Calculated properties

MgCdZnO₃ (Imm2) by MACE-MPA-0 (machine-learned potential) (remark: without LO-TO splitting) → ω_max(Γ) 534 cm^-1
alpha-rhodium(III) oxide, (0001) in-plane biaxial strain of +1.6% by r²SCAN (remark: without LO-TO splitting) → ω_max(Γ) 610 cm^-1
NaInTe₂ (I4/mcm) by r²SCAN (remark: without LO-TO splitting) → ω_max(Γ) 192 cm^-1
SrBi₂O₆ (P-31m), -1.5% strain applied along the [0001] axis by BLYP (remark: without LO-TO splitting) → ω_max(Γ) 501 cm^-1